When F⁻-induced scission of the Si-Cl bond of the halogen-etched Si model cluster Si(SiH3)3-Cl in water (microsolvated by 2 extra waters, 1 mol/L etchant, associative route) is calculated with ωB97M-V/SMD//B3LYP-D4 (remark: this method missed its lab check), the electronic energy change on forming the reactant complex from the isolated reactants is -32.1 kJ mol⁻¹, the electronic energy ΔE of the addition intermediate referenced to the free reactants is -100.1 kJ mol⁻¹ and the electronic energy of the post-reactive complex measured from the reactants at infinite separation is -108.9 kJ mol⁻¹.
When the aqueous cleavage of the Ti-N bond of Ti(NH2)3-NHTi(NH2)3 (a cluster model of a nitrogen-rich nitride of Ti) by H3PO4 (3 further explicit waters, etchant at 1 mol/L, a path on which the metal first binds the new group) is calculated with ωB97M-V/SMD//B3LYP-D4 (remark: this method missed its lab check; includes the metal's uptake of water; the metal may hold too few waters; forms with a further bridge, which can be much lower, were left out), the electronic energy change on forming the reactant complex from the isolated reactants is -500.7 kJ mol⁻¹, the electronic energy of the first transition state (Ti-O bond formation) relative to the separated reactants is -501.4 kJ mol⁻¹, the ΔEel of the intermediate vs. separated reactants (scissile bond intact, new non-aqua ligand on the metal) is -569.1 kJ mol⁻¹ and the electronic energy of the post-reactive complex measured from the reactants at infinite separation is -671.5 kJ mol⁻¹.
When water attack on cluster-modeled GaP (Ga(OH)2(H2O)-PH2) with Ga-P bond rupture in aqueous solution (no further explicit waters, etchant at 1 mol/L, hydrolysis) is calculated with ωB97M-V/SMD//B3LYP-D4 (remark: this method missed its lab check; includes the metal's uptake of water; the metal may hold too few waters), the electronic energy change on forming the reactant complex from the isolated reactants is -31.0 kJ mol⁻¹, the electronic energy of the first transition state relative to the separated reactants (2 H transfers) is 64.8 kJ/mol, the electronic energy of the intermediate relative to the separated reactants (with the bond whole and no new group other than water on the metal) is -3.0 kJ/mol, the relative electronic energy of TS2 (Ga-P scission, separated reactants as zero) is -8.5 kJ mol⁻¹ and the electronic energy of the post-reactive complex measured from the reactants at infinite separation is -13.8 kJ mol⁻¹.
We ran ωB97M-V/SMD//B3LYP-D4 on the Ti–N bond-breaking step in wet etching of surface-oxidized titanium nitride by aqueous HF with H3O⁺ (Ti(OH)3-NHTi(OH)3 cluster) (with 3 extra waters treated explicitly, 1 mol L⁻¹ preassembled etchant, metal first coordinates the incoming group) (remark: this method missed its lab check; includes the metal's uptake of water; the metal may hold too few waters; forms with a further bridge, which can be much lower, were left out) and found that its electronic energy change on forming the reactant complex from the isolated reactants is -132.8 kJ mol⁻¹, its electronic energy of the first transition state (Ti-F bond formation) relative to the separated reactants is -126.3 kJ mol⁻¹, its ΔEel of the intermediate vs. separated reactants (scissile bond intact, new non-aqua ligand on the metal) is -181.8 kJ mol⁻¹, its relative electronic energy of TS2 (Ti-N scission, separated reactants as zero) is -146.1 kJ mol⁻¹ and its electronic energy of the post-reactive complex measured from the reactants at infinite separation is -235.7 kJ mol⁻¹.
We ran ωB97M-V/SMD//B3LYP-D4 on Si–O bond cleavage in Si(OSiH3)2F-OSiH3 (SiO2 cluster model) by two HF molecules in aqueous solution (associative mechanism, 3 additional explicit waters, preformed etchant complex at 1 mol/L) (remark: this method missed its lab check) and found that its electronic energy change on forming the reactant complex from the isolated reactants is -28.7 kJ mol⁻¹, its ΔEel(separated reactants → TS1, Si–F formation + H transfer) is -20.1 kJ mol⁻¹, its electronic energy ΔE of the first intermediate (an adduct) with the separated reactants as zero is -39.9 kJ mol⁻¹, its TS2 electronic energy (2 × H transfer, vs. free reactants) is -18.7 kJ mol⁻¹, its ΔE_elec of INT2 (adduct) vs. separated reactants is -26.6 kJ mol⁻¹ and its third-step (Si–O bond scission) transition-state electronic energy relative to the reactants at infinite separation is -20.4 kJ mol⁻¹.
We ran ωB97M-V/SMD//B3LYP-D4 on the Si-Si bond-breaking attack of HF2⁻(aq) on the SiH2(OH)-SiH2SiH3 cluster model of silicon (microsolvated by 3 extra waters, 1 mol/L etchant, associative route) (remark: this method missed its lab check) and found that its electronic energy change on forming the reactant complex from the isolated reactants is -37.0 kJ mol⁻¹, its electronic energy of the first transition state (Si-F bond formation) relative to the separated reactants is -11.4 kJ mol⁻¹, its electronic energy ΔE of the first intermediate (an adduct) with the separated reactants as zero is -30.7 kJ mol⁻¹, its electronic energy at the second saddle point (breaking Si···Si bond) with the separated reactants taken as zero is -8.2 kJ mol⁻¹, its electronic energy of IM2 (bond cleaved, new group attached to the centre) with respect to the isolated reactants is -22.3 kJ mol⁻¹ and its ΔE_elec of the third TS (2 H transfers) relative to the isolated reactants is -1.3 kJ mol⁻¹.
When the cleavage by aqueous OH⁻ of the P–O bond in the PSG cluster model PO(OH)2-OPO(OH)2 (dissociative route in 1 M etchant with 3 extra explicit solvent waters) is calculated with ωB97M-V/SMD//B3LYP-D4 (remark: this method missed its lab check), the electronic energy change on forming the reactant complex from the isolated reactants is -203.2 kJ mol⁻¹, the electronic energy of the intermediate relative to the separated reactants (with the bond broken and nothing in its place) is -78.4 kJ/mol and the electronic energy of the post-reactive complex measured from the reactants at infinite separation is -227.4 kJ mol⁻¹.
When the aqueous oxidation of the Si-H bond of Si(AsH2)(SiH3)(OH)-H (a cluster model of silicon with arsenic) by HO2⁻ (1 M etchant, +3 explicit H2O, multi-step oxidation) is calculated with ωB97M-V/SMD//B3LYP-D4 (remark: this method missed its lab check), the electronic energy change on forming the reactant complex from the isolated reactants is -68.7 kJ mol⁻¹, the electronic energy of the first transition state (Si-O bond formation) relative to the separated reactants is -48.2 kJ mol⁻¹, the electronic energy ΔE of the addition intermediate referenced to the free reactants is -75.6 kJ mol⁻¹ and the electronic energy of the post-reactive complex measured from the reactants at infinite separation is -511.2 kJ mol⁻¹.
We ran ωB97M-V/SMD//B3LYP-D4 on the aqueous cleavage of the Si-O bond of Si(OH)2-O in the ring Si(OH)2O(Si(OH)2O)3 (a cluster model of SiO2) by F⁻ (microsolvated by 3 extra waters, 1 mol/L etchant, associative route) (remark: this method missed its lab check) and found that its electronic energy change on forming the reactant complex from the isolated reactants is -99.4 kJ mol⁻¹, its electronic energy of the first transition state (Si-F bond formation) relative to the separated reactants is -73.9 kJ mol⁻¹, its electronic energy ΔE of the addition intermediate referenced to the free reactants is -86.7 kJ mol⁻¹, its relative electronic energy of TS2 (Si-O scission, separated reactants as zero) is -53.3 kJ mol⁻¹ and its electronic energy of the post-reactive complex measured from the reactants at infinite separation is -81.9 kJ mol⁻¹.
When the aqueous cleavage of the Si-O bond of SiF3-OSO2OH (a cluster model of SiO2 in sulfuric acid) by water (extra explicit H2O: 3, medium: pure water, mechanism: associative) is calculated with ωB97M-V/SMD//B3LYP-D4 (remark: this method missed its lab check), the electronic energy change on forming the reactant complex from the isolated reactants is -106.3 kJ mol⁻¹, the electronic energy of the first transition state (Si-O bond formation) relative to the separated reactants is -94.4 kJ mol⁻¹, the electronic energy ΔE of the first intermediate (an adduct) with the separated reactants as zero is -122.1 kJ mol⁻¹, the ΔE(TS2, H transfer) relative to separated reactants is -101.7 kJ mol⁻¹, the ΔE_elec of INT2 (adduct) vs. separated reactants is -134.3 kJ mol⁻¹ and the third-step (Si–O bond scission) transition-state electronic energy relative to the reactants at infinite separation is -117.0 kJ mol⁻¹.
When Si-N hydrolysis in Si(NH2)2F-NHSiH3 (SiN cluster model, aqueous, F⁻-assisted) (microsolvated by 3 extra waters, 1 mol/L etchant, associative route) is calculated with ωB97M-V/SMD//B3LYP-D4 (remark: this method missed its lab check), the electronic energy change on forming the reactant complex from the isolated reactants is -46.1 kJ mol⁻¹, the ΔEel(separated reactants → TS1, Si–O formation + H transfer) is -12.1 kJ mol⁻¹, the electronic energy ΔE of the first intermediate (an adduct) with the separated reactants as zero is -28.2 kJ mol⁻¹, the TS2 electronic energy (2 × H transfer, vs. free reactants) is -14.2 kJ mol⁻¹, the ΔE_elec of INT2 (adduct) vs. separated reactants is -97.2 kJ mol⁻¹ and the ΔE_elec of the third TS (2 H transfers) relative to the isolated reactants is -17.5 kJ mol⁻¹.
When HF2⁻-induced splitting of SiH(GeH3)2-GeH3 (SiGe model cluster) at its Si–Ge bond under aqueous conditions (microsolvated by 3 extra waters, 1 mol/L etchant, associative route) is calculated with ωB97M-V/SMD//B3LYP-D4 (remark: this method missed its lab check), the electronic energy change on forming the reactant complex from the isolated reactants is -25.0 kJ mol⁻¹, the ΔE_elec of TS1 (Si–F formation, 2 H transfers) vs. separated reactants is 14.2 kJ mol⁻¹, the electronic energy ΔE of the first intermediate (an adduct) with the separated reactants as zero is 0.6 kJ mol⁻¹, the electronic energy of IM2 (bond cleaved, new group attached to the centre) with respect to the isolated reactants is 30.1 kJ mol⁻¹, the electronic energy of the third transition state relative to the separated reactants (Si-F forms and H transfer) is 35.7 kJ/mol and the electronic energy of the third intermediate relative to the separated reactants (with the bond broken and a new group on the center) is 25.0 kJ/mol.
We ran ωB97M-V/SMD//B3LYP-D4 on the wet-etch step in which HF in water breaks the Ge-O bond of the GeO2 cluster model Ge(OH)F2-OGe(OH)3 (microsolvated by 3 extra waters, 1 mol/L etchant, associative route) (remark: this method missed its lab check) and found that its electronic energy change on forming the reactant complex from the isolated reactants is -51.0 kJ mol⁻¹, its ΔEel(separated reactants → TS1, Ge–F formation + H transfer) is -47.9 kJ mol⁻¹, its electronic energy ΔE of the first intermediate (an adduct) with the separated reactants as zero is -95.6 kJ mol⁻¹, its second-transition-state electronic energy ΔE measured from the isolated reactants (Ge–O bond making) is -67.0 kJ mol⁻¹, its ΔE_elec of INT2 (adduct) vs. separated reactants is -91.3 kJ mol⁻¹ and its electronic energy change from the separated reactants to transition state 3 (hydrogen transfer) is -84.1 kJ mol⁻¹.
We ran ωB97M-V/SMD//B3LYP-D4 on the aqueous cleavage of the Si-C bond of Si(OH)3-CH2OH (a cluster model of a low-k film, as made or after a plasma) by OH⁻ (microsolvated by 3 extra waters, 1 mol/L etchant, associative route) (remark: this method missed its lab check) and found that its electronic energy change on forming the reactant complex from the isolated reactants is -88.7 kJ mol⁻¹, its electronic energy of the first transition state (Si-O bond formation) relative to the separated reactants is -42.8 kJ mol⁻¹, its electronic energy ΔE of the addition intermediate referenced to the free reactants is -80.6 kJ mol⁻¹, its electronic energy of TS2 (Si-C bond cleavage and H transfer) relative to the separated reactants is 25.5 kJ mol⁻¹ and its electronic energy of the post-reactive complex measured from the reactants at infinite separation is -196.7 kJ mol⁻¹.
We ran ωB97M-V/SMD//B3LYP-D4 on the aqueous cleavage of the Si-N bond of SiH2(NH2)-NHSiH3 (a cluster model of hydrogen-rich nitride or polysilazane) by HF2⁻ (3 further explicit waters, etchant at 1 mol/L, associative path) (remark: this method missed its lab check) and found that its electronic energy change on forming the reactant complex from the isolated reactants is -39.1 kJ mol⁻¹, its electronic energy of the first transition state (Si-F bond formation) relative to the separated reactants is -34.0 kJ mol⁻¹, its electronic energy ΔE of the first intermediate (an adduct) with the separated reactants as zero is -106.6 kJ mol⁻¹, its second-transition-state electronic energy ΔE measured from the isolated reactants (Si–F bond making) is -65.1 kJ mol⁻¹, its ΔE_elec of INT2 (adduct) vs. separated reactants is -88.4 kJ mol⁻¹ and its electronic energy change from the separated reactants to transition state 3 (hydrogen transfer) is -70.8 kJ mol⁻¹.
We ran ωB97M-V/SMD//B3LYP-D4 on the aqueous cleavage of the Sn-O bond of Sn(CH3)(OH)2-OSn(OH)2CH3 (a cluster model of a tin-oxo resist) by HO2⁻ (keeping its O-O bond) (3 further explicit waters, etchant at 1 mol/L, a path on which the metal first binds the new group) (remark: this method missed its lab check; includes the metal's uptake of water; the metal may hold too few waters; forms with a further bridge, which can be much lower, were left out) and found that its electronic energy change on forming the reactant complex from the isolated reactants is -106.5 kJ mol⁻¹, its electronic energy of the first transition state (Sn-O bond formation) relative to the separated reactants is -90.7 kJ mol⁻¹, its electronic energy of INT1 (scissile bond intact, new group other than water bound to the metal) relative to the isolated reactants is -102.5 kJ mol⁻¹, its TS2 electronic energy (2 × H transfer, vs. free reactants) is -77.3 kJ mol⁻¹, its electronic energy change from separated reactants to the second intermediate, in which the metal has gained a ligand other than water and the bond is still intact is -126.1 kJ mol⁻¹ and its electronic energy of the post-reactive complex measured from the reactants at infinite separation is -99.2 kJ mol⁻¹.
When the Ge(SiH3)(OH)2-H + HO2⁻ reaction (Ge-H oxidation in water, cluster model of SiGe) (3 extra explicit waters, c(etchant) = 1 mol/L, oxidation in one step) is calculated with ωB97M-V/SMD//B3LYP-D4 (remark: this method missed its lab check), the electronic energy change on forming the reactant complex from the isolated reactants is -50.0 kJ mol⁻¹ and the electronic energy of the post-reactive complex measured from the reactants at infinite separation is -443.6 kJ mol⁻¹.
When aqueous Si-N bond rupture in the Si(OSiH3)2(NH2)-NHSiH3 cluster model of Si oxynitride with F⁻ as the etching species (microsolvated by 3 extra waters, 1 mol/L etchant, associative route) is calculated with ωB97M-V/SMD//B3LYP-D4 (remark: this method missed its lab check), the electronic energy change on forming the reactant complex from the isolated reactants is -39.7 kJ mol⁻¹, the electronic energy of the first transition state (Si-F bond formation) relative to the separated reactants is -35.5 kJ mol⁻¹, the electronic energy ΔE of the first intermediate (an adduct) with the separated reactants as zero is -65.5 kJ mol⁻¹, the ΔE(TS2, H transfer) relative to separated reactants is -30.9 kJ mol⁻¹, the ΔE_elec of INT2 (adduct) vs. separated reactants is -45.4 kJ mol⁻¹ and the electronic energy of the third transition state relative to the separated reactants (Si-O forms and H transfer) is -6.3 kJ/mol.
When Ge–H bond oxidation in GeH3-H by aqueous H2O2 (3 extra explicit waters, c(etchant) = 1 mol/L, oxidation in one step) is calculated with ωB97M-V/SMD//B3LYP-D4 (remark: this method missed its lab check), the electronic energy change on forming the reactant complex from the isolated reactants is -13.1 kJ mol⁻¹ and the electronic energy of the post-reactive complex measured from the reactants at infinite separation is -387.9 kJ mol⁻¹.
When the aqueous cleavage of the Si-O bond of Si(OH)-O at a corner of the prism Si6O9, on the edge between its two triangles, whose other corners bear H (a cluster model of SiO2) by acid hydrolysis with H3O⁺ (microsolvated by 3 extra waters, 1 mol/L etchant, associative route) is calculated with ωB97M-V/SMD//B3LYP-D4 (remark: this method missed its lab check; probably too high, as the hydronium must stay beside the bond), the electronic energy change on forming the reactant complex from the isolated reactants is -35.4 kJ mol⁻¹, the electronic energy of the first transition state (Si-O bond formation) relative to the separated reactants is 1.6 kJ mol⁻¹, the electronic energy ΔE of the first intermediate (an adduct) with the separated reactants as zero is -6.7 kJ mol⁻¹, the ΔE(TS2, H transfer) relative to separated reactants is 44.3 kJ mol⁻¹, the ΔE_elec of INT2 (adduct) vs. separated reactants is 41.7 kJ mol⁻¹ and the third-transition-state electronic energy ΔE measured from the isolated reactants (Si–O bond scission accompanied by H transfer) is 46.8 kJ mol⁻¹.
When OH⁻-induced splitting of GeH2(OH)-SiH3 (SiGe model cluster) at its Ge–Si bond under aqueous conditions (microsolvated by 3 extra waters, 1 mol/L etchant, associative route) is calculated with ωB97M-V/SMD//B3LYP-D4 (remark: this method missed its lab check), the electronic energy change on forming the reactant complex from the isolated reactants is -43.8 kJ mol⁻¹, the ΔEel(separated reactants → TS1, Ge–O formation + H transfer) is -19.5 kJ mol⁻¹, the electronic energy ΔE of the first intermediate (an adduct) with the separated reactants as zero is -38.8 kJ mol⁻¹, the relative electronic energy of TS2 (Ge-Si scission, separated reactants as zero) is 30.5 kJ mol⁻¹, the electronic energy of IM2 (bond cleaved, new group attached to the centre) with respect to the isolated reactants is 9.2 kJ mol⁻¹ and the electronic energy change from the separated reactants to transition state 3 (hydrogen transfer) is 37.5 kJ mol⁻¹.
When the aqueous cleavage of the Si-Si bond of Si(BH3⁻)(SiH3)(OH)-SiH3 (a cluster model of silicon with boron) by F⁻ (reactants plus 3 explicit H2O, etchant conc. 1 M, direct non-adduct route) is calculated with ωB97M-V/SMD//B3LYP-D4 (remark: this method missed its lab check; continuum solvation is poor at so high a charge), the electronic energy change on forming the reactant complex from the isolated reactants is -38.8 kJ mol⁻¹, the electronic energy of the first transition state relative to the separated reactants (Si-F forms and Si-Si breaks) is 18.5 kJ/mol, the Eel(INT, bond broken, new group on the center) − Eel(separated reactants) is -13.5 kJ mol⁻¹, the ΔE(TS2, H transfer) relative to separated reactants is 4.9 kJ mol⁻¹ and the electronic energy of the post-reactive complex measured from the reactants at infinite separation is -91.5 kJ mol⁻¹.
We ran ωB97M-V/SMD//B3LYP-D4 on the aqueous cleavage of the Si-O bond of Si(OSi(OH)3)2(OH)-OSi(OH)3 (a cluster model of SiO2) by water (3 further explicit waters, in pure water, associative path) (remark: this method missed its lab check) and found that its electronic energy change on forming the reactant complex from the isolated reactants is -62.9 kJ mol⁻¹, its ΔEel(separated reactants → TS1, Si–O formation + H transfer) is 9.0 kJ mol⁻¹, its electronic energy ΔE of the addition intermediate referenced to the free reactants is 3.0 kJ mol⁻¹, its electronic energy of TS2 (Si-O bond cleavage and H transfer) relative to the separated reactants is 13.9 kJ mol⁻¹ and its electronic energy of the post-reactive complex measured from the reactants at infinite separation is -49.0 kJ mol⁻¹.
We ran ωB97M-V/SMD//B3LYP-D4 on the cleavage of the Si-O bond in the hydrogen silsesquioxane model cluster SiH3-OSiH3 by aqueous HF2⁻ (microsolvated by 3 extra waters, 1 mol/L etchant, associative route) (remark: this method missed its lab check) and found that its electronic energy change on forming the reactant complex from the isolated reactants is -21.0 kJ mol⁻¹, its ΔE_elec of TS1 (Si–F formation, 2 H transfers) vs. separated reactants is 7.0 kJ mol⁻¹, its electronic energy ΔE of the addition intermediate referenced to the free reactants is -28.7 kJ mol⁻¹, its electronic energy change from the separated reactants to the second transition state, in which the Si–O bond is cleaved and 2 H transfers take place is -5.1 kJ mol⁻¹ and its electronic energy of the post-reactive complex measured from the reactants at infinite separation is -57.7 kJ mol⁻¹.
When breaking of the Si–O bond in the SiO2 model compound Si(OSiH3)F2-OSiH3 by the HO2⁻ ion (its O–O bond remaining unbroken) under aqueous conditions (microsolvated by 3 extra waters, 1 mol/L etchant, associative route) is calculated with ωB97M-V/SMD//B3LYP-D4 (remark: this method missed its lab check), the electronic energy change on forming the reactant complex from the isolated reactants is -36.5 kJ mol⁻¹, the electronic energy ΔE of the first intermediate (an adduct) with the separated reactants as zero is -113.6 kJ mol⁻¹, the second-transition-state electronic energy ΔE measured from the isolated reactants (Si–O bond making) is -82.8 kJ mol⁻¹, the ΔE_elec of INT2 (adduct) vs. separated reactants is -91.7 kJ mol⁻¹, the ΔE_elec of the third TS (3 H transfers) relative to the isolated reactants is -53.0 kJ mol⁻¹ and the electronic energy change from the isolated reactants to intermediate 3 (adduct) is -74.6 kJ mol⁻¹.
We ran ωB97M-V/SMD//B3LYP-D4 on the Si–N bond-breaking reaction between H2SO4 and Si(NH2)2F-NHSiH3 (silicon nitride in the cluster approximation) under aqueous conditions (associative mechanism, 3 additional explicit waters, preformed etchant complex at 1 mol/L) (remark: this method missed its lab check) and found that its electronic energy change on forming the reactant complex from the isolated reactants is -79.6 kJ mol⁻¹, its electronic energy of the first transition state (Si-O bond formation) relative to the separated reactants is -72.4 kJ mol⁻¹, its electronic energy ΔE of the first intermediate (an adduct) with the separated reactants as zero is -108.3 kJ mol⁻¹, its ΔE(TS2, H transfer) relative to separated reactants is -102.4 kJ mol⁻¹, its ΔE_elec of INT2 (adduct) vs. separated reactants is -121.2 kJ mol⁻¹ and its electronic energy change from the separated reactants to transition state 3 (hydrogen transfer) is -119.8 kJ mol⁻¹.
We ran ωB97M-V/SMD//B3LYP-D4 on hydrolytic cleavage of the germanium–silicon bond of the SiGe model compound Ge(SiH3)(OH)2-SiH3 by H3O⁺ in aqueous acid (reactants plus 3 explicit H2O, etchant conc. 1 M, direct non-adduct route) (remark: this method missed its lab check; probably too high, as the hydronium must stay beside the bond) and found that its electronic energy change on forming the reactant complex from the isolated reactants is -48.1 kJ mol⁻¹, its electronic energy of the transition state relative to the separated reactants (Ge-O forms, Ge-Si breaks and 3 H transfers) is 128.2 kJ/mol and its electronic energy of the post-reactive complex measured from the reactants at infinite separation is -61.0 kJ mol⁻¹.
We ran ωB97M-V/SMD//B3LYP-D4 on the H3O⁺-assisted cleavage of the Si–N bond of Si(NH2)(OH)2-NH2 (a Si3N4 model cluster) by HF in water (associative mechanism, 3 additional explicit waters, preformed etchant complex at 1 mol/L) (remark: this method missed its lab check) and found that its electronic energy change on forming the reactant complex from the isolated reactants is -86.7 kJ mol⁻¹, its electronic energy of the first transition state (Si-O bond formation) relative to the separated reactants is -86.1 kJ mol⁻¹, its electronic energy ΔE of the first intermediate (an adduct) with the separated reactants as zero is -120.0 kJ mol⁻¹, its TS2 electronic energy (2 × H transfer, vs. free reactants) is -110.4 kJ mol⁻¹, its ΔE_elec of INT2 (adduct) vs. separated reactants is -173.0 kJ mol⁻¹ and its electronic energy of the third transition state relative to the separated reactants (Si-F forms and 3 H transfers) is -120.9 kJ/mol.
When the oxidation of the Ge–Si bond in Ge(SiH3)(OH)2-SiH3 (a cluster model of SiGe) by aqueous H2O2 in the presence of HF (microsolvated by 3 additional waters, 1 M etchant with its components preassociated, oxidation via a stepwise route) is calculated with ωB97M-V/SMD//B3LYP-D4 (remark: this method missed its lab check), the electronic energy change on forming the reactant complex from the isolated reactants is -43.2 kJ mol⁻¹, the ΔE_elec of TS1 (Ge–F formation, 2 H transfers) vs. separated reactants is -15.9 kJ mol⁻¹, the electronic energy ΔE of the first intermediate (an adduct) with the separated reactants as zero is -30.1 kJ mol⁻¹, the electronic energy of the second transition state relative to the separated reactants (Si-F forms and Ge-F breaks) is -8.2 kJ/mol, the electronic energy of the second intermediate relative to the separated reactants (with the bond whole) is -20.5 kJ/mol and the third-transition-state electronic energy ΔE measured from the isolated reactants (Ge–Si bond scission accompanied by H transfer) is 2.5 kJ mol⁻¹.
When the aqueous cleavage of the Si-As bond of SiH2(OH)-AsH2 (a cluster model of arsenic-doped silicon) by HF (3 further explicit waters, etchant at 1 mol/L, associative path) is calculated with ωB97M-V/SMD//B3LYP-D4 (remark: this method missed its lab check), the electronic energy change on forming the reactant complex from the isolated reactants is -27.2 kJ mol⁻¹, the ΔE_elec of TS1 (Si–F formation, 2 H transfers) vs. separated reactants is 1.8 kJ mol⁻¹, the electronic energy ΔE of the addition intermediate referenced to the free reactants is -6.0 kJ mol⁻¹, the electronic energy change from the separated reactants to the second transition state, in which the Si–As bond is cleaved and 2 H transfers take place is 11.3 kJ mol⁻¹ and the electronic energy of the post-reactive complex measured from the reactants at infinite separation is -106.6 kJ mol⁻¹.
We ran ωB97M-V/SMD//B3LYP-D4 on the cleavage of the Si–C bond in SiF3-CH(SiH3)2 (model cluster for SiC or SiCO) by aqueous HF2⁻ (microsolvated by 3 extra waters, 1 mol/L etchant, associative route) (remark: this method missed its lab check) and found that its electronic energy change on forming the reactant complex from the isolated reactants is -32.1 kJ mol⁻¹, its electronic energy of the first transition state (Si-F bond formation) relative to the separated reactants is -36.0 kJ mol⁻¹, its electronic energy ΔE of the first intermediate (an adduct) with the separated reactants as zero is -77.0 kJ mol⁻¹, its electronic energy of the second transition state relative to the separated reactants (Si-F forms and H transfer) is -56.2 kJ/mol, its ΔE_elec of INT2 (adduct) vs. separated reactants is -77.5 kJ mol⁻¹ and its electronic energy of the third transition state relative to the separated reactants (Si-C breaks and 3 H transfers) is 25.2 kJ/mol.
When the aqueous cleavage of the Si-Si bond of SiH(GeH3)2-SiH3 (a cluster model of SiGe) by water (3 further explicit waters, in pure water, direct path with no adduct) is calculated with ωB97M-V/SMD//B3LYP-D4 (remark: this method missed its lab check), the electronic energy change on forming the reactant complex from the isolated reactants is -23.3 kJ mol⁻¹, the electronic energy of the first transition state relative to the separated reactants (Si-O forms, Si-Si breaks and H transfer) is 107.2 kJ/mol, the Eel(INT, bond broken, new group on the center) − Eel(separated reactants) is 91.4 kJ mol⁻¹, the TS2 electronic energy (3 × H transfer, vs. free reactants) is 95.5 kJ mol⁻¹ and the electronic energy of the post-reactive complex measured from the reactants at infinite separation is -75.4 kJ mol⁻¹.